compound, space group, system, functional, result
C1 N1 Nb1 Ta1, #156, "+1% strain along [11̄00], no Poisson relaxation", GGA-PBE, average DOS within approximately ±0.2 eV of the Fermi level 0.529 states/eV per atom; mean Fermi velocity ⟨v_F⟩ 3.622 10⁵ m/s; strain energy 1.763 meV atom⁻¹; uniaxial stress (tension positive) 5.222 GPa
Ag2CuIn, P3m1, -, GGA-PBE, average DOS within approximately ±0.2 eV of the Fermi level 0.268 states/eV per atom; mean Fermi velocity ⟨v_F⟩ 10.39 10⁵ m/s
Hf2TiVN4, P2/m, -, GGA-PBE, average DOS within approximately ±0.2 eV of the Fermi level 0.395 states/eV per atom; spin polarisation of the electronic states near the Fermi level -7.65 %; maximum spin magnetic moment on a single atom 1.119 Bohr magnetons
Ge1 O2 Ta2, -, sheet, optB88-vdW, average DOS within approximately ±0.2 eV of the Fermi level 0.654 states/eV per atom
Co2 Ni1 Pt1, #65, -, r²SCAN, average DOS within approximately ±0.2 eV of the Fermi level 0.778 states/eV per atom; mean Fermi velocity ⟨v_F⟩ 3.978 10⁵ m/s; spin polarisation of the electronic states near the Fermi level -62.23 %; maximum spin magnetic moment on a single atom 2.047 Bohr magnetons
Ge3 Ni1 Pd5, #38, +3.6% axial strain in the [010] direction, revTPSS, average DOS within approximately ±0.2 eV of the Fermi level 0.237 states/eV per atom
Pd1 Ru1, #123, -, LDA, average DOS within approximately ±0.2 eV of the Fermi level 1.556 states/eV per atom; mean Fermi velocity ⟨v_F⟩ 3.751 10⁵ m/s
Li3Au, Fm-3m, -, PW91, average DOS within approximately ±0.2 eV of the Fermi level 0.331 states/eV per atom; mean Fermi velocity ⟨v_F⟩ 7.255 10⁵ m/s; isotropic shear modulus μ (Hill approximation) 10.13 GPa; isotropic Young's modulus in the Voigt–Reuss–Hill (VRH) scheme 27.68 GPa; elastic stiffness c11 36.65 GPa; elastic stiffness c12 33.45 GPa
Hf2 S1, #194, -, PW91, average DOS within approximately ±0.2 eV of the Fermi level 0.404 states/eV per atom
Pb7Si3, R3m, -, GGA-PBEsol, average DOS within approximately ±0.2 eV of the Fermi level 0.450 states/eV per atom
Ag1 Y1, #221, -, LDA, average DOS within approximately ±0.2 eV of the Fermi level 0.659 states/eV per atom; mean Fermi velocity ⟨v_F⟩ 5.403 10⁵ m/s
Co1 Fe2 Ni1 Pd2, #38, +1.5% axial strain in the [010] direction, GGA-PBEsol, average DOS within approximately ±0.2 eV of the Fermi level 0.820 states/eV per atom; spin polarisation of the electronic states near the Fermi level -65.33 %; maximum spin magnetic moment on a single atom 2.990 Bohr magnetons